ZnHgS2 [P-4m2] | DFT-PBEsol (remark: without LO-TO splitting) | highest Γ-point phonon frequency 299 cm^-1
Al2LuLaO6 [#123] | SevenNet-0 (machine-learned potential) | bulk modulus K 198 GPa